Calculated properties

| Formula | Space group | Method | net magnetization [μB/atom] |
|---|---|---|---|
| EuKGeS₄ | No. 4 | DFT-PBE | 0.9 |
| MgF2 | I4/m | DFT-HSE06 | 0.0 |
| BaK₂SiO₄ | No. 31 | DFT-r2SCAN | 0.0 |
| U₂C₃N | No. 12 | DFT-r2SCAN | 0.0 |